Ti2CN (Fd-3m) | r2SCAN | enthalpy of formation -1.50 eV/atom
Ti8CN7 (Fm-3m) | r2SCAN | enthalpy of formation -1.84 eV/atom
Li4UO5 (I4/m) | r2SCAN | enthalpy of formation -2.71 eV/atom; vs observed: formation enthalpy -2639.4 kJ/mol (298.15 K, solution calorimetry)
ScHfTi2N4 (P63mc) | r2SCAN | enthalpy of formation -1.97 eV/atom
(COS)2(CO2)9 (P-1) | r2SCAN+rVV10 | enthalpy of formation -1.22 eV/atom
Na3SbTe3 (P213) | r2SCAN+rVV10 | enthalpy of formation -0.77 eV/atom
orthorhombic inverse perovskite Sr3SiO, NM calculation | HSE06 | enthalpy of formation -1.30 eV/atom
Pb2Bi2Te5 (P-3m1) | r2SCAN+rVV10 | enthalpy of formation -0.30 eV/atom; vs observed: formation enthalpy -225 kJ/mol
NaTh2S3 (P63/mmc) | r2SCAN | enthalpy of formation -1.85 eV/atom
YCu31O48 (R3) | r2SCAN+U | enthalpy of formation -0.55 eV/atom
silver aluminum oxide (P63/mmc) | r2SCAN | enthalpy of formation -2.18 eV/atom
TaNi4PtTe2 (I4/mmm) | r2SCAN | enthalpy of formation -0.36 eV/atom
Ti5Re3Ru (I4mm) | r2SCAN | enthalpy of formation -0.48 eV/atom
Mg13InTe7Se7 (P1) | HSEsol | enthalpy of formation -1.12 eV/atom
RbKCa4Cl10 (C2/m) | r2SCAN+rVV10 | enthalpy of formation -2.64 eV/atom
CuZn7Ge7TaO24 (P1) | r2SCANh | enthalpy of formation -1.74 eV/atom
Cu2MgSiTe4 (I-4) | r2SCAN+rVV10 | enthalpy of formation -0.30 eV/atom
CoCuBe2 (P4/mmm) | r2SCAN | enthalpy of formation -0.19 eV/atom
(NO2)8(PBrF5)(PF6)7 (Amm2) | HSE06+D3 | enthalpy of formation -1.85 eV/atom
BiO(NO3) (Pcca) | optB86b-vdW | enthalpy of formation -0.85 eV/atom
LuHf2Pt3Sn2Bi (C2221) | r2SCAN | enthalpy of formation -1.07 eV/atom
In12Ga11Ge2P23 (Amm2), NM calculation | r2SCANh | enthalpy of formation -0.40 eV/atom
Ni2BeAl (Fm-3m) | r2SCAN | enthalpy of formation -0.51 eV/atom
K2MgS2 (Ibam) | HSE06 | enthalpy of formation -1.41 eV/atom